According to PET-OMat-S (machine-learned potential), Pb2Si3 (C2/m) (remark: without LO-TO splitting) has a top zone-centre optical mode of 446 cm-1. According to PBEsol, Ta2HfAsP2 (Amm2) has an enthalpy of formation of -0.9 eV atom⁻¹. According to r2SCAN, Co5Cr (Cmmm) has a magnetization M of 1.8 μB/atom. At the r2SCAN+rVV10 level, TiCo2Ga (I4/mmm) shows a magnetization M of 0.3 μB/atom. Experiment gives TiCo2Ga (L2_1, Fm-3m) a saturation moment per atom of 0.205 μB.